Calculated properties

LAK on r2SCAN geometries predicts that an O atom (neighbours Ga at 1.92 Å (which has 4 O), In at 2.20 Å (4 O), In at 2.24 Å (5 O), In at 2.35 Å (6 O); 2.7 Å from the defect) at an O vacancy (charge +1; the missing O was bonded to 2 In and 2 Zn; nearest metals Zn at 1.9 Å, In at 2.2 Å, In at 2.3 Å, Zn at 2.5 Å and Zn at 3.2 Å) in InGaZnO₄ (amorphous, quench rate = 270 K/ps) (remark: a learned potential made the glass; this form is never the stable one in HSE06) has a s contribution to the local spin moment in the PAW sphere of 0.009 electrons and a spin-up minus spin-down p occupancy of the atom's PAW sphere of 0.039 electrons.